{"compound": "hydroxyl-covered monoclinic ZrO2(-111) with a bridging OH density of 4.5 × 10¹⁴ cm⁻²", "system": "surface O atom (bonded to H and Zr, and to Al of the adsorbate; 0.2 Å above the adsorbate-free surface's top heavy atom) beside intact adsorbed AlMe2Cl, coverage 0.75 per nm²", "method": "PBEsol ΔSCF on r2SCAN+rVV10 geometries", "remark": "its lab check passed, but had no case like this; partly dissociated, with a bond stretched by over 18%; a bond of the surface opens", "core-level O 1s binding energy (from the vacuum level of the adsorbate-free surface, calibrated to one measured line) [eV]": 536.44, "core-level O 1s binding-energy shift (relative to the substrate's own line) [eV]": 1.61}
{"compound": "amorphous HfO2 with 6.7 OH per nm²", "system": "surface O atom (bonded to H and Hf, and to Ti of the adsorbate; level with the adsorbate-free surface's top heavy atom; one of 2 alike) beside intact adsorbed TiI4, coverage 0.84 per nm²", "method": "PBEsol ΔSCF on r2SCAN+rVV10 geometries", "remark": "its lab check passed, but had no case like this; one small patch, and a learned potential made the glass", "core-level O 1s binding energy (from the vacuum level of the adsorbate-free surface, calibrated to one measured line) [eV]": 536.17, "core-level O 1s binding-energy shift (relative to the substrate's own line) [eV]": 1.66}
{"compound": "amorphous Ta2O5 with 4.7 OH per nm²", "system": "surface O atom (bonded to Ta, and to Ta of the adsorbate; 1.3 Å below the adsorbate-free surface's top heavy atom) beside the adsorbed product of the step O-H* + Ta(NtBu)(NEt2)3 → O-Ta(NtBu)(NEt2)2* + HNEt2, coverage 0.79 per nm²", "method": "PBEsol ΔSCF on r2SCAN+rVV10 geometries", "remark": "its lab check passed, but had no case like this; one small patch, and a learned potential made the glass; the surface is metastable, as it has a lower form; the product may have lower forms", "core-level O 1s binding energy (from the vacuum level of the adsorbate-free surface, calibrated to one measured line) [eV]": 534.39, "core-level O 1s binding-energy shift (relative to the substrate's own line) [eV]": -0.95}
{"compound": "TiO2(001) (anatase, hydroxylated, terminal OH at 4.7 nm⁻²)", "system": "O atom (bonded to H and C, and to Ti of the surface) of intact adsorbed EtOH, coverage 0.78 per nm²", "method": "HSE06 ΔSCF on r2SCAN+rVV10 geometries", "remark": "the real surface's full reconstruction is left out", "core-level O 1s binding energy (from the vacuum level of the adsorbate-free surface, calibrated to one measured line) [eV]": 539.27, "core-level O 1s binding-energy shift (relative to the substrate's own line) [eV]": 3.51}
{"compound": "(101) face of alpha-cristobalite SiO2 carrying 4.9 hydroxyls per square nanometre as single silanols", "system": "O atom (in C6H16O4V; bonded to C and V; accepting an H bond from O; one of 2 alike) of the adsorbed product of the step O-VO(OiPr)2* + H2O → O-V(OH)2(OiPr)2* (earlier: VO(OiPr)3 binds at O-H and loses OiPr as iPrOH), coverage 0.61 per nm²", "method": "PBEsol ΔSCF on r2SCAN+rVV10 geometries", "remark": "its lab check passed, but had no case like this; the product may have lower forms", "core-level O 1s binding energy (from the vacuum level of the adsorbate-free surface, calibrated to one measured line) [eV]": 537.44, "core-level O 1s binding-energy shift (relative to the substrate's own line) [eV]": -0.50}
{"compound": "Ti3AlC(001)/a-HfO2/Ti3AlC(001) stack", "system": "O atom (bonded to 4 Hf at 2.03 to 2.46 Å; 3.2 Å from the defect's centre; 4.5 Å into the amorphous HfO2 from the electrode's outer plane) at Cl on O's site (1.9 Å into the amorphous HfO2 from the electrode's outer plane) in a stack", "method": "r2SCAN ΔSCF", "remark": "atoms' shifts narrowly missed their lab check; one small model of the interface; the stack's own moments are left out; the oxide's binding energies are probably too high", "core-level O 1s binding energy (from the Fermi level, calibrated to one measured line) [eV]": 531.25}
{"compound": "bare W(110)", "system": "O atom (bonded to H and O, and to W of the surface) of intact adsorbed H2O2, coverage 0.88 per nm²", "method": "r2SCAN ΔSCF on r2SCAN+rVV10 geometries", "remark": "its lab check passed, but had no case like this; at best metastable, as a reacted form is lower", "core-level O 1s binding energy (from the Fermi level, calibrated to one measured line) [eV]": 533.11}
{"compound": "m-HfO2(010) between two Mo(110) contacts (5.6 extra O/nm²)", "system": "O atom (bonded to 2 Hf at 2.08 Å and 2 Mo at 2.27 to 2.41 Å; 2.4 Å from the defect's centre; 1.9 Å into the monoclinic HfO2(010) from the electrode's outer plane) at an O vacancy (4.3 Å into the monoclinic HfO2(010) from the electrode's outer plane) in a stack", "method": "PBEsol ΔSCF on r2SCAN geometries", "remark": "atoms' shifts narrowly missed their lab check; one small model of the interface; a lower structure may be missing; the oxide's binding energies are probably too high", "core-level O 1s binding energy (from the Fermi level, calibrated to one measured line) [eV]": 531.01}
{"compound": "Si(100)-(2×1) with every dimer capped by one NH2 and one H, the NH2 groups aligned on one side of the row", "system": "O atom (in CO2; bonded to C, and to Si of the surface) of reacted CO2 (inserted into a surface Si-Si bond), coverage 0.85 per nm²", "method": "PBEsol ΔSCF on r2SCAN+rVV10 geometries", "remark": "other products may be lower", "core-level O 1s binding energy (from the vacuum level of the adsorbate-free surface, calibrated to one measured line) [eV]": 536.28}
{"compound": "a-Si2N2O carrying 1.7 NH2, 3.4 OH and 3.4 NH groups per square nanometre", "system": "O atom (bonded to C, and to Si of the surface; accepting an H bond from O) of intact adsorbed butanal, coverage 0.85 per nm²", "method": "r2SCAN ΔSCF on r2SCAN+rVV10 geometries", "remark": "its lab check passed, but had no case like this; one small patch, and a learned potential made the glass; the surface is metastable, as it has a lower form", "core-level O 1s binding energy (from the vacuum level of the adsorbate-free surface, calibrated to one measured line) [eV]": 536.93, "core-level O 1s binding-energy shift (relative to the substrate's own line) [eV]": 0.58, "initial-state part of the O 1s shift (relative to the substrate's own line) [eV]": 0.37, "final-state (screening) part of the O 1s shift (relative to the substrate's own line) [eV]": 0.21}
{"compound": "bare Mo(110)", "system": "O atom (bonded to 3 Mo of the surface; one of 2 alike) of reacted SO2 (split into 2 × O (on Mo) and S (on Mo)), coverage 0.89 per nm²", "method": "RPBE ΔSCF on r2SCAN+rVV10 geometries", "remark": "other products may be lower", "core-level O 1s binding energy (from the Fermi level, calibrated to one measured line) [eV]": 530.26}
{"compound": "uncovered (111) face of Y2O3 in its bixbyite form", "system": "surface O atom (bonded to H and 3 Y; 0.2 Å above the adsorbate-free surface's top heavy atom) beside reacted HCl (split into Cl (on Y) and H (on O)), coverage 0.52 per nm²", "method": "HSE06 ΔSCF on r2SCAN+rVV10 geometries", "remark": "its lab check passed, but had no case like this; other products may be lower", "core-level O 1s binding energy (from the vacuum level of the adsorbate-free surface, calibrated to one measured line) [eV]": 536.42, "core-level O 1s binding-energy shift (relative to the substrate's own line) [eV]": 2.67}
{"compound": "hydroxylated rutile SnO2(110) with surface densities of 4.7 terminal and 4.7 bridging OH per nm²", "system": "O atom (in C2F3O2; bonded to C; accepting an H bond from O) of the adsorbed product of the step OH* + CF3COOH → O2CCF3* + H2O, coverage 0.78 per nm²", "method": "r2SCAN ΔSCF on r2SCAN+rVV10 geometries", "remark": "its lab check passed, but had no case like this; the product may have lower forms", "core-level O 1s binding energy (from the vacuum level of the adsorbate-free surface, calibrated to one measured line) [eV]": 537.40, "core-level O 1s binding-energy shift (relative to the substrate's own line) [eV]": 1.40, "initial-state part of the O 1s shift (relative to the substrate's own line) [eV]": 0.08, "final-state (screening) part of the O 1s shift (relative to the substrate's own line) [eV]": 1.32}
{"compound": "clean Cu(100) surface", "system": "O atom (bonded to H and C) of intact adsorbed acetic acid, coverage 0.99 per nm²", "method": "PBEsol ΔSCF on r2SCAN+rVV10 geometries", "core-level O 1s binding energy (from the Fermi level, calibrated to one measured line) [eV]": 533.57}
{"compound": "α-Al2O3 (0001) (hydroxylated, bridging OH: 15.3 nm⁻²)", "system": "surface O atom (bonded to H and 2 Al, and to Al of the adsorbate; donating 2 H bonds to O; 0.1 Å above the adsorbate-free surface's top heavy atom) beside intact adsorbed AlH3(NEtMe2), coverage 0.73 per nm²", "method": "r2SCAN ΔSCF on r2SCAN+rVV10 geometries", "remark": "its lab check passed, but had no case like this", "core-level O 1s binding energy (from the vacuum level of the adsorbate-free surface, calibrated to one measured line) [eV]": 536.18, "core-level O 1s binding-energy shift (relative to the substrate's own line) [eV]": 1.94, "initial-state part of the O 1s shift (relative to the substrate's own line) [eV]": 1.49, "final-state (screening) part of the O 1s shift (relative to the substrate's own line) [eV]": 0.45}
{"compound": "clean (10-10) surface of GaN", "system": "O atom (bonded to H and C; donating an H bond to N) of intact adsorbed hexafluoroacetylacetone (enol), coverage 1.01 per nm²", "method": "PBEsol ΔSCF on r2SCAN+rVV10 geometries", "remark": "its lab check passed, but had no case like this; at best metastable, as a reacted form is lower", "core-level O 1s binding energy (from the vacuum level of the adsorbate-free surface, calibrated to one measured line) [eV]": 536.57}